Simulation summary

CFN (Imm2) by r²SCAN+D3(BJ) (remark: doubtful) → length of lattice vector b 4.315 angstrom
TlSe-type GaInSe2 (#140), +3.6% biaxial strain in the (001) plane by PET-OMat-S (machine-learned potential) → average volume per atom 28.5 Å^3/atom
trigonal Zr6Ge2N (#162), +2% biaxial strain in the (11-20) plane by HISS → average volume per atom 20.7 Å^3/atom
tetragonal Al2Ga3As5 (#119) by GFN1-xTB (tight binding) → average volume per atom 23.1 Å^3/atom